r2SCAN+rVV10//rev-vdW-DF2 predicts that HfF<sub>2</sub>* + H* → HfF* + HF* on the Si-terminated HfSi(210) surface (b < c < a) (remark: this method puts whole depositions too far uphill) has a reaction energy (each species adsorbed separately) of 2.51 eV.